Computed values

beta-Si3N4, N self-interstitial, total spin moment of 0 μB in the -1 charge state and 1 μB in the -2 charge state, with a metastable structure in the -1 charge state / DD-r2SCAN (remark: one charge is never the lowest (negative U); such values missed their lab check) / vertical photoionisation energy for electron release from charge state -2 4.63 eV / vertical emission energy for radiative capture of a hole by the defect in charge state -2 2.33 eV
the gas-phase dissociation Al(OiPr) → Al + OiPr / ωB97M-V//ωB97X-D3(BJ) (remark: not checked against measurements) / dissociation energy at 0 K 5.14 eV